Simulation summary

When the reaction MgI* + F* → Mg vacancy + MgFI(g) at a top Mg atom (originally bonded to 5 F) on MgF2(110) (1.58 nm² cell) is calculated with rev-vdW-DF2//r2SCAN+rVV10 (remark: not checked against measurements), the desorption energy of the etch product is 4.59 eV.
When the reaction Hf(HCOO)* + 3 F* → Hf vacancy + HfF3(HCOO)(g) at a top Hf atom (originally bonded to already come out onto the surface, 6.3 Å from its site, and has 6 F) on m-HfO2(-111) fluorinated to 18.3 F per nm² (rebuilt surface, 1.31 nm² simulation cell) is calculated with RPBE//r2SCAN+rVV10 (remark: not checked against measurements; the surface has many rebuilt forms, and lower ones may exist; the surface is metastable, as it has a lower form), the desorption energy of the etch product is 0.65 eV.
When the reaction Al(CH3)* + 2 F* → Al vacancy + AlF2(CH3)(g) at a top Al atom (originally bonded to 3 O and 3 F) on fluorinated α-Al2O3(0001), with 15.3 F per nm² (1.37 nm² cell) is calculated with r2SCAN+rVV10 (remark: not checked against measurements), the desorption energy of the etch product is 3.60 eV.
We ran RPBE//r2SCAN+rVV10 on the reaction Zr(TMEDA)* + 4 F* → ZrF4(TMEDA)(g) (TMEDA = tetramethylethylenediamine) at the added Zr atom (originally bonded to 6 F) on β-ZrF4(100) slab with one ZrF4 unit added (1.54 nm² surface cell) (remark: not checked against measurements) and found that its desorption energy of the etch product is -0.64 eV.
When the reaction Ir(HCOO)* → Ir(HCOO)(g) at the added Ir atom (originally bonded to 3 Ir) on Ir(111) carrying one adatom (1.59 nm² surface cell) is calculated with r2SCAN+rVV10 (remark: not checked against measurements; another spin state is close in energy), the desorption energy of the etch product is 6.40 eV.
We ran ωB97M-V//r2SCAN+rVV10 on the reaction ZrH3* + F* → Zr vacancy + ZrH3F(g) at a top Zr atom (originally bonded to 6 F) on β-ZrF4(100) slab (1.54 nm² surface cell) (remark: not checked against measurements) and found that its desorption energy of the etch product is 3.57 eV.
We ran ωB97M-V//r2SCAN+rVV10 on the reaction Zn(CH3CN)2* + 2 F* → Zn vacancy + ZnF2(CH3CN)2(g) at a top Zn atom (originally bonded to 4 F and 1 O) on fluorinated w-ZnO(10-10) (11.9 F/nm²) (1.34 nm² surface cell) (remark: not checked against measurements; the surface is metastable, as it has a lower form) and found that its desorption energy of the etch product is 3.45 eV.
When the reaction Sn(CH3)2* + 2 F* → Sn vacancy + SnF2(CH3)2(g) at a top Sn atom (originally bonded to 5 O and 1 F) on fluorinated (110)-oriented rutile SnO2 with a surface fluorine concentration of 9.3 atoms nm⁻² (1.29 nm² surface cell) is calculated with HSE06-D3(BJ)//r2SCAN+rVV10 (remark: not checked against measurements; a state may be metastable; sensitive to the slab's thickness), the desorption energy of the etch product is 2.85 eV.